Computed values

Q: What does r2SCAN give for interstitial Cr in diamond cubic Si (Fd-3m) (remark: may be far off, from a poor partition)?
A: The chromium Bader net charge at a total defect charge of +1 is 0.77 e and the chromium Bader net charge at a total defect charge of 0 is 0.69 e.